Computed values

Calculations on Zn3Se2Te (10-10) in P6_3mc (film thickness 10.6 Å) with PBEsol yield an E_vac − E_VBM of 5.15 eV.
With HLE17, we obtain for SrHN (110) in I4mm (film thickness 10.6 Å) an E_vac − E_VBM of 3.24 eV.